Simulation summary

At the r²SCAN+SOC level, Tl<sub>3</sub>VS<sub>4</sub> (No. 217) shows a ΔE<sub>f</sub> of -0.70 eV atom⁻¹. At the r²SCAN level, LuTaN2 (P63/mmc) shows a ΔE<sub>f</sub> of -1.73 eV atom⁻¹. At the BLYP level, HfCuGe (No. 129) (remark: doubtful: it includes the strain energy of another functional's geometry) shows a ΔE<sub>f</sub> of -0.33 eV atom⁻¹. According to PET-MAD-S 1.6+D3(BJ) (machine-learned potential), In<sub>6</sub>AsP<sub>3</sub>Sb<sub>2</sub> (No. 1) has a ΔE<sub>f</sub> of -0.28 eV atom⁻¹. At the r²SCAN level, AuCuGa<sub>2</sub>Se<sub>4</sub> (No. 121) shows a ΔE<sub>f</sub> of -0.46 eV atom⁻¹. According to r²SCAN+SOC, Sr7CaP4 (R3m) has a ΔE<sub>f</sub> of -1.02 eV atom⁻¹. According to SCAN+rVV10, BaZnS<sub>2</sub>O<sub>8</sub> (No. 148) has a ΔE<sub>f</sub> of -2.14 eV atom⁻¹. According to GGA-PBEsol, CaInAlTe<sub>4</sub> (No. 125) has a ΔE<sub>f</sub> of -0.71 eV atom⁻¹.